{"compound": "bare Cu(111) against amorphous HfO2 having 6.7 F·nm⁻²", "system": "initial uptake of tetrakis(ethylmethylamido)hafnium with no inhibitor, precursor partial pressure 10 Pa", "method": "transition-state theory on rev-vdW-DF2//r²SCAN+rVV10 (no better than guessing on published processes)", "remark": "this method missed its lab check on sticking probabilities; first steps on ideal surfaces, not a film's selectivity; one patch of a glass that a learned potential made; the slab has a lower form; this approach missed its lab check on selectivity; uptake on Cu(111) may be too high; uptake on fluorinated HfO2 may be too high", "log10 uptake-rate ratio, Cu(111) vs. F-terminated HfO2, at 150 °C": 0.0}